DFT results

Formula  Space group  Method  Nearest neighbours (H–N) [Å]  Nearest neighbours (H–O) [Å]  Nearest neighbours (C–H) [Å]  Nearest neighbours (C–O) [Å]  Nearest neighbours (O–N) [Å]  Nearest neighbours (C–C) [Å]
C24H20I2N4O10  P-1, no. 2  r2SCAN+rVV10  1.01  1.04  1.08  1.22  1.23  1.34